crystal; space group; system; method; remark; result
rhombohedral AuCo3Sb12; #148; -; r2SCAN+rVV10; -; "Au quadrupolar coupling magnitude 18.3 MHz; highest NQR transition frequency for Au 9.13 MHz"
tetragonal PtRh2Mn; #119; -; r2SCAN; -; "electric field gradient V_zz at Pt 3.01 ×10²¹ V/m²; electric field gradient asymmetry η at the platinum nucleus 0.00"
elpasolite ScNaK2F6; #225; conduction-band electrons; HSE06 with spin–orbit coupling; -; "S (900 K, doping 1e+18 cm⁻³) -574 uV/K; S (900 K, doping 1e+19 cm⁻³) -378 uV/K; S (900 K, doping 1e+20 cm⁻³) -194 uV/K; S (900 K, doping 1e+21 cm⁻³) -77 uV/K"
rhombohedral Pt12Ni6Mn; #148; -; r2SCAN with spin–orbit coupling; -; "MCA constant 0.56 MJ/m³; MAE 0.13 meV per magnetic atom; μ₀H_a 2.3 T; magnetic hardness parameter 1.40; theoretical maximum energy product 71 kJ/m³"
monoclinic IrCa2Sr3; #15; -; r2SCAN+rVV10; -; "Ir quadrupolar coupling magnitude 80.0 MHz; highest NQR transition frequency for Ir 40.0 MHz"
orthorhombic PtPd2MgO6; #65; antisite Mg on the Pt sublattice, in equilibrium with the phases into which the crystal would decompose; r2SCAN with HSE06 band edges; -; energy of defect formation with the Fermi level at the gap centre 0.85 eV
BN; F-43m; P on N's site, in the growth that favours it most; r2SCAN with HSE06 band edges; -; energy of defect formation with the Fermi level at the gap centre 5.50 eV
V5Cr4Au; P4/mmm; -; r2SCAN; -; "electric field gradient V_zz at Au -14.5 ×10²¹ V/m²; electric field gradient asymmetry η at the gold nucleus 0.00; Au quadrupolar coupling magnitude 191 MHz; highest NQR transition frequency for Au 95.7 MHz"
tetragonal ZrBaO3; #140; interstitial Zr, in the growth that favours it most; r2SCAN with HSE06 band edges; -; "defect formation energy of the +4 charge state for E_F at the valence band edge -9.02 eV; defect formation energy of the +2 charge state for E_F at the valence band edge -1.36 eV"
monoclinic AuLaSi3; #10; gold-197 Mössbauer spectra; r2SCAN; -; "Au Mössbauer ΔE_Q -1.57 mm/s; electric field gradient V_zz at Au -14.7 ×10²¹ V/m²; electric field gradient asymmetry η at the gold nucleus 0.21"
monoclinic HfAg2NaF8; #10; -; r2SCAN+rVV10 shifted to the HSE06 gap; -; "α at 589 nm (direct transitions only) 0.0061 per μm; photovoltaic efficiency limit of a 0.5 μm film from direct optical transitions 15.8 %"
tetragonal SnGaPdIrSr; #129; -; r2SCAN; -; "Ir quadrupolar coupling magnitude 93.0 MHz; highest NQR transition frequency for Ir 46.5 MHz"
Mn2C; P-31m; -; r2SCAN; -; "G 68.3 GPa; modulus of elasticity 180 GPa; Poisson's ratio ν 0.32; incompressibility K 164 GPa; A^U 0.49"
Y4Mg3Fe; P4/mmm; -; r2SCAN; -; net magnetization 0.00 μ_B/atom
orthorhombic CrNaCs2As2; #72; -; r2SCAN with spin–orbit coupling; -; "As orbital moment for magnetization along the b axis 0.006 μ_B; arsenic orbital moment m_orb for S ∥ a 0.006 μ_B"
cubic V2HfO7; #205; O vacancy, site 24d at 0.06 0.7 0.41; HSE06; further charges may be stable; "(+2/+1) double donor level above the valence band 3.06 eV; (+2/+1) double donor level below the conduction band 1.08 eV; (+1/0) donor level above the valence band 3.39 eV; donor ionization energy (+1/0) 0.75 eV"
tetragonal IrNiMn2; #119; -; r2SCAN; -; "Ir quadrupolar coupling magnitude 99.3 MHz; highest NQR transition frequency for Ir 51.1 MHz"
luzonite-type Ga3InAs4; -; In vacancy; r2SCAN+rVV10 with HSE06 band edges; further charges may be stable; "(+3/+1) transition level above the valence band 0.22 eV; (+3/+1) transition level below the conduction band 0.78 eV"
Mn2Co4GaGe; R-3m; -; r2SCAN with spin–orbit coupling; -; "MCA constant -0.014 MJ/m³; MAE -0.0013 meV per magnetic atom"
rhombohedral GaIrSr2; #160; iridium-193 Mössbauer spectra; r2SCAN+rVV10; -; "Ir Mössbauer ΔE_Q 2.32 mm/s; electric field gradient V_zz at Ir 15.0 ×10²¹ V/m²; electric field gradient asymmetry η at the iridium nucleus 0.00"
monoclinic KCu2S2O10H2; #12; -; r2SCAN shifted to the HSE06 gap; -; calculated absorption onset relative to the band gap 0.09 eV
monoclinic RuInO4; #13; -; r2SCAN with spin–orbit coupling; -; "MCA constant 0.12 MJ/m³; MAE 0.052 meV per magnetic atom"
orthorhombic AgKCO3; #73; at 300 K; r2SCAN; -; cutoff frequency for 90% of the phonon heat transport 128 1/cm
triclinic Al2MnSe3S; #1; -; r2SCAN; -; "√⟨u²⟩ per Cartesian component for Mn at 0 K 0.051 Å; √⟨u²⟩ per Cartesian component for Al at 0 K 0.053 Å; √⟨u²⟩ per Cartesian component for Se at 0 K 0.045 Å; √⟨u²⟩ per Cartesian component for S at 0 K 0.054 Å"
rhombohedral LaAlO3; R-3c; Si on Al's site next to interstitial H; HSE06; -; binding energy of the complex (energy cost of separating the pair) for (Si_{Al}–H_{i})× formed from Si_{Al}• + H_{i}′ 0.23 eV
orthorhombic GaZn2O2N; #36; antisite O on the N sublattice, in equilibrium with the phases into which the crystal would decompose; r2SCAN with HSE06 band edges; further charges may be stable; energy of defect formation with the Fermi level at the gap centre -1.06 eV
orthorhombic Ga2InN3; #36; substitutional vanadium impurity at the Ga site, in equilibrium with the phases into which the crystal would decompose; r2SCAN with HSE06 band edges; further charges may be stable; energy of defect formation with the Fermi level at the gap centre -0.17 eV
monoclinic Y3NTe3; #14; -; r2SCAN with spin–orbit coupling; -; "undoped electrical conductivity over relaxation time along the best-conducting direction at 600 K 2.7e-05 ×10¹⁸ per Ω m s; second-largest principal value of intrinsic σ/τ at 600 K 1.5e-05 ×10¹⁸ per Ω m s; σ_3/τ (undoped, 600 K) 1.1e-05 ×10¹⁸ per Ω m s"
monoclinic HgAs2; #12; -; r2SCAN+rVV10; -; "electric field gradient V_zz at Hg -61.4 ×10²¹ V/m²; electric field gradient asymmetry η at the mercury nucleus 0.14; Hg quadrupolar coupling magnitude 575 MHz; highest NQR transition frequency for Hg 288 MHz"
SrGeO3; P-1; Cl on O's site, site 2i at 0.42 0.1 0.84, in the growth that favours it most; r2SCAN with HSE06 band edges; -; energy of defect formation with the Fermi level at the gap centre 1.04 eV
monoclinic NbIrSr2O6; #11; -; r2SCAN; -; "electric field gradient V_zz at Ir 6.10 ×10²¹ V/m²; electric field gradient asymmetry η at the iridium nucleus 0.50; Ir quadrupolar coupling magnitude 120 MHz; highest NQR transition frequency for Ir 62.6 MHz"
orthorhombic Zn6Cu5Ir; #65; iridium-193 Mössbauer spectra; r2SCAN; -; "Ir Mössbauer ΔE_Q -0.75 mm/s; electric field gradient V_zz at Ir -4.87 ×10²¹ V/m²; electric field gradient asymmetry η at the iridium nucleus 0.04"